DFT results

Ba<sub>2</sub>BiGa<sub>11</sub>O<sub>20</sub> (space group Cm, no. 8) by r2SCAN → average Bader charge of Ba 1.65 e, average Bader charge of Bi 1.97 e, average Bader charge of Ga 1.95 e, average Bader charge of O -1.34 e
Hg2BrF3 (space group C2/m) by r²SCAN+rVV10 → average Bader charge of Hg 1.19 e, average Bader charge of Br -0.29 e, average Bader charge of F -0.69 e
Cu<sub>2</sub>Na<sub>2</sub>SeTe (space group P-6m2, no. 187) by r2SCAN → average Bader charge of Na 0.86 e, average Bader charge of Cu 0.11 e, average Bader charge of Te -0.85 e, average Bader charge of Se -1.08 e
GaIr<sub>2</sub>SiSr (space group P4/nmm, no. 129) by r2SCAN → average Bader charge of Sr 1.39 e, average Bader charge of Ir -1.45 e, average Bader charge of Ga 0.47 e, average Bader charge of Si 1.04 e
PdRu<sub>2</sub>Zr<sub>3</sub> (space group P4/mmm, no. 123) by r2SCAN → average Bader charge of Zr 1.53 e, average Bader charge of Ru -1.60 e, average Bader charge of Pd -1.38 e
Rb3NaF4 (space group I4/mmm) by r2SCAN → average Bader charge of Rb 0.88 e, average Bader charge of Na 0.91 e, average Bader charge of F -0.89 e
CuNa<sub>2</sub>O<sub>12</sub>P<sub>4</sub> (space group C2/c, no. 15) by r²SCAN+U → average Bader charge of Na 0.91 e, average Bader charge of Cu 1.36 e, average Bader charge of P 3.88 e, average Bader charge of O -1.56 e
In<sub>11</sub>La<sub>3</sub>Pd (space group P4/mmm, no. 123) by r2SCAN → average Bader charge of La 1.23 e, average Bader charge of Pd -0.88 e, average Bader charge of In -0.26 e
O<sub>14</sub>P<sub>2</sub>Sr<sub>2</sub>Te<sub>2</sub>Zn<sub>3</sub> (space group P2<sub>1</sub>/c, no. 14) by r2SCAN → average Bader charge of Sr 1.69 e, average Bader charge of Zn 1.39 e, average Bader charge of P 3.86 e, average Bader charge of Te 2.38 e, average Bader charge of O -1.43 e
CoY<sub>3</sub> (space group Pnma, no. 62) by r2SCAN → average Bader charge of Y 0.91 e, average Bader charge of Co -2.72 e
Ge<sub>3</sub>KO<sub>9</sub>Ta (space group P-6c2, no. 188) by r2SCAN → average Bader charge of K 0.91 e, average Bader charge of Ge 2.53 e, average Bader charge of Ta 3.13 e, average Bader charge of O -1.29 e
BCrPt (space group Cmcm, no. 63) by r2SCAN → average Bader charge of Cr 1.09 e, average Bader charge of Pt -0.61 e, average Bader charge of B -0.48 e
C<sub>2</sub>CaFeIr (space group Cm, no. 8) by r2SCAN → average Bader charge of Ca 1.44 e, average Bader charge of Fe 0.61 e, average Bader charge of Ir -0.02 e, average Bader charge of C -1.02 e
Br<sub>7</sub>Ga<sub>3</sub>Th (space group Cm, no. 8) by r²SCAN+rVV10 → average Bader charge of Ga 0.69 e, average Bader charge of Th 2.44 e, average Bader charge of Br -0.65 e
C<sub>4</sub>IrZr<sub>6</sub> (space group Cmcm, no. 63) by r2SCAN → average Bader charge of Zr 1.79 e, average Bader charge of Ir -2.37 e, average Bader charge of C -2.09 e
AlTe<sub>2</sub> (space group C2/m, no. 12) by r²SCAN+rVV10 → average Bader charge of Al 1.92 e, average Bader charge of Te -0.96 e
Au<sub>4</sub>MnPd<sub>4</sub> (space group I4/mmm, no. 139) by r2SCAN → average Bader charge of Mn 1.05 e, average Bader charge of Pd -0.09 e, average Bader charge of Au -0.18 e
CuFS<sub>2</sub> (space group C222<sub>1</sub>, no. 20) by r²SCAN+rVV10 → average Bader charge of Cu 0.91 e, average Bader charge of S -0.08 e, average Bader charge of F -0.74 e
Mn<sub>2</sub>Pt<sub>3</sub>Ti (space group Cmmm, no. 65) by r2SCAN → average Bader charge of Ti 1.49 e, average Bader charge of Mn 0.90 e, average Bader charge of Pt -1.10 e
Ca2YMgO (space group P4/mmm) by r2SCAN → average Bader charge of Ca 1.23 e, average Bader charge of Y 0.81 e, average Bader charge of Mg -1.69 e, average Bader charge of O -1.58 e
Au<sub>4</sub>ScZr (space group P4/mmm, no. 123) by r2SCAN → average Bader charge of Sc 1.71 e, average Bader charge of Zr 1.84 e, average Bader charge of Au -0.89 e
FePd<sub>4</sub>Zn (space group P4/mmm, no. 123) by r2SCAN → average Bader charge of Fe 0.78 e, average Bader charge of Pd -0.32 e, average Bader charge of Zn 0.52 e
NiSe<sub>2</sub>Zr (space group P2/m, no. 10) by r2SCAN → average Bader charge of Ni 0.14 e, average Bader charge of Zr 1.84 e, average Bader charge of Se -0.99 e
AlC<sub>2</sub>CuMn<sub>4</sub> (space group P-6m2, no. 187) by r2SCAN → average Bader charge of Mn 0.69 e, average Bader charge of Cu -0.37 e, average Bader charge of Al 0.32 e, average Bader charge of C -1.35 e
AsLa<sub>7</sub>S<sub>5</sub> (space group Cmcm, no. 63) by r²SCAN+rVV10 → average Bader charge of La 1.39 e, average Bader charge of As -1.89 e, average Bader charge of S -1.57 e
CaCu<sub>2</sub>In<sub>4</sub> (space group Pnma, no. 62) by r2SCAN → average Bader charge of Ca 1.35 e, average Bader charge of Cu -0.53 e, average Bader charge of In -0.07 e
Li2GaBO4 (space group I-4) by r2SCAN → average Bader charge of Li 0.89 e, average Bader charge of Ga 1.90 e, average Bader charge of B 2.42 e, average Bader charge of O -1.53 e
C<sub>4</sub>H<sub>7</sub>LiO<sub>2</sub> (space group P2<sub>1</sub>/c, no. 14) by r²SCAN+rVV10 → average Bader charge of Li 0.90 e, average Bader charge of H 0.01 e, average Bader charge of C 0.43 e, average Bader charge of O -1.36 e
KNi<sub>2</sub>Se<sub>3</sub> (space group R-3m, no. 166) by r2SCAN → average Bader charge of K 0.82 e, average Bader charge of Ni 0.38 e, average Bader charge of Se -0.53 e
SrAu2Al (space group Pnma) by r2SCAN → average Bader charge of Sr 1.42 e, average Bader charge of Au -1.47 e, average Bader charge of Al 1.52 e
Ag3Bi3TiSe8 (space group R-3m) by r²SCAN+rVV10 → average Bader charge of Ag 0.42 e, average Bader charge of Bi 1.11 e, average Bader charge of Ti 1.76 e, average Bader charge of Se -0.79 e
Cs<sub>2</sub>PbSb<sub>2</sub>Sr (space group Ibam, no. 72) by r²SCAN+rVV10 → average Bader charge of Cs 0.70 e, average Bader charge of Sr 1.33 e, average Bader charge of Pb 0.22 e, average Bader charge of Sb -1.47 e